BaCaCoN2 (C2/m), at 300 K; DFT (r2SCAN); lattice thermal conductivity within one 100 nm grain (a) 3.9 W/(m K); lattice thermal conductivity within one 100 nm grain (b) 3.1 W/(m K); lattice thermal conductivity within one 100 nm grain (c) 2.8 W/(m K)
orthorhombic F5GaMg (C2221), at 600 K; DFT (r2SCAN); lattice thermal conductivity within one 100 nm grain (a) 2.5 W/(m K); lattice thermal conductivity within one 100 nm grain (b) 2.3 W/(m K); lattice thermal conductivity within one 100 nm grain (c) 3.0 W/(m K)
tetragonal Cu2GaInSe4 (I-42m), at 300 K; DFT (r2SCAN); lattice thermal conductivity within one 100 nm grain (a) 3.0 W/(m K); lattice thermal conductivity within one 100 nm grain (b) 3.0 W/(m K); lattice thermal conductivity within one 100 nm grain (c) 2.2 W/(m K)
orthorhombic F11PrZr2 (Ibam), at 300 K; DFT (r2SCAN); lattice thermal conductivity within one 100 nm grain (a) 1.4 W/(m K); lattice thermal conductivity within one 100 nm grain (b) 1.3 W/(m K); lattice thermal conductivity within one 100 nm grain (c) 0.77 W/(m K)
triclinic B2Co2O5 (P-1), at 600 K; r2SCAN+U; lattice thermal conductivity within one 100 nm grain (a) 2.8 W/(m K); lattice thermal conductivity within one 100 nm grain (b) 2.4 W/(m K); lattice thermal conductivity within one 100 nm grain (c) 2.4 W/(m K)
double perovskite MnNiO6Tb2, at 600 K; r2SCAN+U; lattice thermal conductivity within one 100 nm grain (a) 2.6 W/(m K); lattice thermal conductivity within one 100 nm grain (b) 2.6 W/(m K); lattice thermal conductivity within one 100 nm grain (c) 2.8 W/(m K)
tetragonal CoMg14MnO16 (P4/mmm), at 300 K; r2SCAN+U; lattice thermal conductivity within one 100 nm grain (a) 12 W/(m K); lattice thermal conductivity within one 100 nm grain (b) 12 W/(m K); lattice thermal conductivity within one 100 nm grain (c) 14 W/(m K)
monoclinic Cu3In2O16P4 (P21/c), at 600 K; DFT (r2SCAN); lattice thermal conductivity within one 100 nm grain (a) 1.6 W/(m K); lattice thermal conductivity within one 100 nm grain (b) 2.0 W/(m K); lattice thermal conductivity within one 100 nm grain (c) 1.8 W/(m K)
NaSr4Sb3O12 (P21/c), at 600 K; DFT (r2SCAN); lattice thermal conductivity within one 100 nm grain (a) 1.4 W/(m K); lattice thermal conductivity within one 100 nm grain (b) 1.4 W/(m K); lattice thermal conductivity within one 100 nm grain (c) 1.4 W/(m K)
monoclinic BaNi2S4 (P21/m), at 300 K; DFT (r2SCAN); lattice thermal conductivity within one 100 nm grain (a) 3.4 W/(m K); lattice thermal conductivity within one 100 nm grain (b) 4.6 W/(m K); lattice thermal conductivity within one 100 nm grain (c) 1.9 W/(m K)
Be2Si2AsP3 (C2), at 300 K; DFT (r2SCAN); lattice thermal conductivity within one 100 nm grain (a) 20 W/(m K); lattice thermal conductivity within one 100 nm grain (b) 21 W/(m K); lattice thermal conductivity within one 100 nm grain (c) 22 W/(m K)
tetragonal ordered Ba0.8Sr0.2F2 (I4/m), at 300 K; DFT (r2SCAN); lattice thermal conductivity within one 100 nm grain (a) 2.9 W/(m K); lattice thermal conductivity within one 100 nm grain (b) 2.9 W/(m K); lattice thermal conductivity within one 100 nm grain (c) 3.1 W/(m K)
9R-BaMnO3, at 600 K; r2SCAN+U; lattice thermal conductivity within one 100 nm grain (a) 2.4 W/(m K); lattice thermal conductivity within one 100 nm grain (b) 2.4 W/(m K); lattice thermal conductivity within one 100 nm grain (c) 3.2 W/(m K)
monoclinic O5SiSnSr (C2/c), at 300 K; DFT (r2SCAN); lattice thermal conductivity within one 100 nm grain (a) 2.4 W/(m K); lattice thermal conductivity within one 100 nm grain (b) 2.3 W/(m K); lattice thermal conductivity within one 100 nm grain (c) 2.0 W/(m K)
tetragonal NdOSbZn (P4/nmm), at 300 K; DFT (r2SCAN); lattice thermal conductivity within one 100 nm grain (a) 3.3 W/(m K); lattice thermal conductivity within one 100 nm grain (b) 3.3 W/(m K); lattice thermal conductivity within one 100 nm grain (c) 1.2 W/(m K)
Lu3AlO6 (R-3), at 600 K; DFT (r2SCAN); lattice thermal conductivity within one 100 nm grain (a) 3.6 W/(m K); lattice thermal conductivity within one 100 nm grain (b) 3.6 W/(m K); lattice thermal conductivity within one 100 nm grain (c) 3.1 W/(m K)